Q: What does HSE06 on r2SCAN geometries give for an O atom (bonded to 4 Zn; 2.91 Å from the defect) at an O vacancy holding two H (charge +2; as one H on metal and a hydroxyl; the missing O was bonded to 3 In and 1 Zn; nearest metals Zn at 2.1 Å, In at 2.1 Å, In at 2.2 Å, In at 2.7 Å and Zn at 2.8 Å) in amorphous In-Zn oxide (In:Zn = 1:3) (remark: such values missed their lab check; a learned potential made the glass; the sign means little, as η is near 1)?
A: The quadrupole coupling C_Q of ¹⁷O is -2.46 MHz.

Task: estimate the DFT-r2SCAN result for an O atom (bonded to 2 In and 1 Ga; 2.82 Å from the defect) at an O vacancy (charge 0; the missing O was bonded to 3 In and 1 Zn; nearest metals In at 1.5 Å, In at 2.0 Å, In at 2.4 Å, Zn at 2.5 Å and Zn at 3.1 Å) in amorphous InGaZnO4 (remark: such values missed their lab check; a learned potential made the glass).
Answer: quadrupole coupling C_Q of ¹⁷O 3.48 MHz and field-gradient asymmetry η 0.28

Q: What does LAK on r2SCAN geometries give for an O atom (bonded to 1 In and 2 Zn at 1.83 to 2.04 Å) in amorphous mixed oxide of indium, gallium and zinc in the atomic proportions 1:1:2 (defect-free, quenched sample 4) (remark: such values missed their lab check; a learned potential made the glass)?
A: The quadrupole coupling C_Q of ¹⁷O is 2.66 MHz.

Q: What does r2SCAN with semicore states give for an O atom (bonded to 1 In and 2 Ga at 1.84 to 2.12 Å) (the higher in coupling of 2 such) in amorphous mixed oxide of indium, gallium and zinc in the atomic proportions 2:2:1 (defect-free, quenched sample 4) (remark: such values missed their lab check; a learned potential made the glass)?
A: The quadrupole coupling C_Q of ¹⁷O is 6.10 MHz.

Task: estimate the LAK on r2SCAN geometries result for an O atom (bonded to 4 Ga; to 3 Ga without the defect; 3.50 Å from the defect) at an O vacancy holding one H (charge -1; as H on metal; the missing O was bonded to 3 Ga; nearest metals Ga at 1.6 Å, In at 1.8 Å, Ga at 2.1 Å, Ga at 3.1 Å and Ga at 3.4 Å) in amorphous In-Ga-O with In:Ga = 1:5 (remark: such values missed their lab check; a learned potential made the glass; metals trap two of the electrons, and in HSE06 such forms are almost never as stable as charge +1).
Answer: quadrupole coupling C_Q of ¹⁷O 2.41 MHz

Q: What does LAK on r2SCAN geometries give for an O atom (bonded to 1 Ga and 2 Zn; to 1 Ga and 3 Zn without the defect; 2.66 Å from the defect) at interstitial H (charge +1; as a hydroxyl; nearest metals Ga at 2.4 Å, Ga at 2.6 Å, Zn at 2.6 Å, Zn at 2.6 Å and Zn at 2.6 Å) in amorphous Ga-Zn-O with Ga:Zn = 1:1 (remark: such values missed their lab check; a learned potential made the glass; includes a lasting rearrangement of the glass)?
A: The quadrupole coupling C_Q of ¹⁷O is 4.73 MHz.

Task: estimate the LAK on r2SCAN geometries result for an O atom (bonded to 2 In and 1 Ga at 1.84 to 2.13 Å) in amorphous mixed oxide of indium, gallium and zinc in the atomic proportions 4:2:3 (defect-free, quenched sample 1) (remark: such values missed their lab check; a learned potential made the glass).
Answer: quadrupole coupling C_Q of ¹⁷O 4.28 MHz

Task: estimate the DFT-r2SCAN result for an O atom (bonded to 2 In, 1 Ga and 1 Zn; 3.46 Å from the defect) at an O vacancy (charge +2; the missing O was bonded to 1 In and 2 Ga; nearest metals In at 2.2 Å, Ga at 2.7 Å, Ga at 2.8 Å, In at 3.3 Å and Ga at 3.5 Å) in amorphous mixed oxide of indium, gallium and zinc in the atomic proportions 1:4:1 (remark: such values missed their lab check; a learned potential made the glass).
Answer: quadrupole coupling C_Q of ¹⁷O -3.84 MHz and field-gradient asymmetry η 0.48